Q: What does PBE0-D3(BJ)//ωB97X-D3(BJ) give for the gas-phase dissociative electron attachment e⁻ + Ti(NCO)(NMe2)3 → Ti(NCO)(NMe2)2 + NMe2⁻ (remark: not checked against measurements)?
A: The thermochemical threshold energy at 0 K is 2.86 eV.

Q: What does PBE0-D3(BJ)//ωB97X-D3(BJ) give for the gas-phase ion-pair formation e⁻ + IrCp(vtms)(CO) → Ir(vtms)(CO)⁺ (rearranged) + Cp⁻ + e⁻ (vtms: vinyltrimethylsilane) (remark: not checked against measurements)?
A: The thermochemical threshold energy at 0 K is 8.91 eV.

Q: What does CCSD(T)//ωB97X-D3(BJ) give for the gas-phase ion-pair formation e⁻ + SiH2(NMe2)2 → SiH2(NMe2)⁻ + NMe2⁺ (rearranged) + e⁻ (remark: not checked against measurements)?
A: The thermochemical threshold energy at 0 K is 8.62 eV.

Task: estimate the B2GP-PLYP-D3(BJ)//ωB97X-D3(BJ) result for the gas-phase ion-pair formation e⁻ + YPhCl2 → YCl2⁺ + Ph⁻ + e⁻ (remark: not checked against measurements).
Answer: thermochemical threshold energy at 0 K 9.03 eV

Q: What does PBE0-D3(BJ)//ωB97X-D3(BJ) give for the gas-phase dissociative ionization e⁻ + MnCp(CO)(PF3) → Mn(CO)(PF3) + Cp⁺ + 2 e⁻ (remark: not checked against measurements; a ground state's spin is unsure)?
A: The thermochemical threshold energy at 0 K is 11.85 eV.

Task: estimate the CCSD(T)//ωB97X-D3(BJ) result for the gas-phase DEA pathway of ZrF<sub>4</sub>(CO) with ZrF<sub>4</sub>⁻ as the ionic fragment and CO as the neutral fragment (remark: not checked against measurements).
Answer: thermochemical threshold energy at 0 K -0.27 eV

Q: What does CCSD(T)//ωB97X-D3(BJ) give for the gas-phase ion-pair formation e⁻ + Al(OEt)3 → Al(OEt)2⁻ + OEt⁺ (rearranged) + e⁻ (remark: not checked against measurements)?
A: The thermochemical threshold energy at 0 K is 9.71 eV.

Task: estimate the B2GP-PLYP-D3(BJ)//ωB97X-D3(BJ) result for the gas-phase dissociative ionization e⁻ + Zr(OMe)4(NHMe2) → Zr(OMe)3(NHMe2) + OCH3⁺ (rearranged) + 2 e⁻ (remark: not checked against measurements).
Answer: thermochemical threshold energy at 0 K 12.10 eV

Q: What does CCSD(T)//ωB97X-D3(BJ) give for the gas-phase dissociative ionization e⁻ + InBr3(NCMe) → InBr2(NCMe)⁺ + Br + 2 e⁻ (NCMe: acetonitrile) (remark: not checked against measurements)?
A: The thermochemical threshold energy at 0 K is 9.96 eV.

Task: estimate the r²SCAN-D4//ωB97X-D3(BJ) result for the gas-phase dissociative ionization e⁻ + Ni(OH)(hfac) → Ni(hfac) + OH⁺ + 2 e⁻ (hfac: hexafluoroacetylacetonato) (remark: not checked against measurements).
Answer: thermochemical threshold energy at 0 K 16.53 eV

Q: What does PBE0-D3(BJ)//ωB97X-D3(BJ) give for the gas-phase ion-pair formation e⁻ + Cr(CO)5(NCMe) → Cr(CO)4(NCMe)⁻ (rearranged) + CO⁺ + e⁻ (NCMe: acetonitrile) (remark: not checked against measurements)?
A: The thermochemical threshold energy at 0 K is 14.23 eV.

Task: estimate the B2GP-PLYP-D3(BJ)//ωB97X-D3(BJ) result for the gas-phase dissociative electron attachment e⁻ + YH(NEtMe)2 → YH(NEtMe)⁻ + NEtMe (remark: not checked against measurements).
Answer: thermochemical threshold energy at 0 K 3.02 eV

Q: What does PBE0-D3(BJ)//ωB97X-D3(BJ) give for the EI fragmentation Cr(CO)<sub>4</sub>(PF<sub>3</sub>) + e⁻ → [CO]⁺ + Cr(CO)<sub>3</sub>(PF<sub>3</sub>) + 2e⁻ (gas phase) (remark: not checked against measurements)?
A: The thermochemical threshold energy at 0 K is 15.84 eV.

Q: What does B2GP-PLYP-D3(BJ)//ωB97X-D3(BJ) give for the gas-phase ion-pair formation e⁻ + AlH(NMe2) → AlH⁻ + NMe2⁺ (rearranged) + e⁻ (remark: not checked against measurements)?
A: The thermochemical threshold energy at 0 K is 8.17 eV.

Q: What does r²SCAN-D4//ωB97X-D3(BJ) give for the gas-phase dissociative ionization e⁻ + MnCp(CO)2(PF3) → Mn(CO)2(PF3) + Cp⁺ + 2 e⁻ (remark: not checked against measurements; the double hybrid and the other functionals disagree)?
A: The thermochemical threshold energy at 0 K is 13.09 eV.

Q: What does B2GP-PLYP-D3(BJ)//ωB97X-D3(BJ) give for the gas-phase dissociative electron attachment e⁻ + MoCl3(NCMe)2 → MoCl3(NCMe)⁻ (rearranged) + MeCN (NCMe: acetonitrile) (remark: not checked against measurements)?
A: The thermochemical threshold energy at 0 K is -1.43 eV.